DFT results

r2SCAN meta-GGA gives CrCuSe2 in #160 a max. atomic spin moment m_s of 3.089 μB. DFT (PBE) predicts that the (11-20) facet of ordered CdSe0.25Te0.75 in #160 (film thickness 11.5 Å) has an E_vac − E_CBM of 4.20 eV. DFT-LDA gives an isolated sheet of ZnTa2S4 in #164 (1 monolayer) an IP of 5.64 eV. HSE06 hybrid DFT gives the (11-20) facet of Cd2HgS2Se in #156 (film thickness 8.4 Å) a theoretical direct band gap of 2.125 eV. HSE06@PBE predicts that Zn3CaF8 in #221 has a theoretical E_g of 6.09 eV. PBE+D3(BJ) predicts that WSeS in C2/m has a mean atomic volume of 18.7 Å^3/atom. PBE+D3(BJ) predicts that an isolated sheet of ordered GaTe0.5Se0.5 in #186 (1 monolayer) has an energy of cleavage of 0.31 J/m^2. vdW-DF predicts that CsKRb2Zr2F12 in P3m1 has a formation energy from the elements of -3.71 eV/atom.